harmonic transition-state theory on optB88-vdW//rev-vdW-DF2 run on dissociation of adsorbed COOH into adsorbed COH and O on Ni(111) (remark: the same calculation in rev-vdW-DF2 missed its lab check on barriers) finished: log10 of the forward rate constant in s⁻¹ (200 °C) = 0.7, log10 of the forward rate constant in s⁻¹ (300 °C) = 2.8, log10 of the forward rate constant in s⁻¹ (400 °C) = 4.3, log10 of the backward rate constant in s⁻¹ (300 °C, per site at unit coverages) = 0.5